HISS run on interstitial H in amorphous In-Si-Zn-O with an In:Si:Zn atomic ratio of 3:1:2 (remark: a learned potential made the glass; not checked against measurements; some of its traps are shallow in r2SCAN, and may ionise in a larger cell) finished: standard deviation across sites of the energy of a hydroxyl next to two trapped electrons relative to the hydride in charge state -1 = 0.44 eV